Computed values

According to DFT (PBEsol), the (100) surface of Cs₂IrFCl₅ (space group I4mm) (film thickness 3.6 Å) has a surface formation energy of 0.14 J m⁻². According to PBE0, CdHg₄SeSTe₃ (space group Pm) (remark: doubtful: it includes the strain energy of another functional's geometry) has a mixing energy relative to CdHg₄Se₂Te₃ and CdHg₄S₂Te₃ in the R3m structure of 0.069 meV/atom.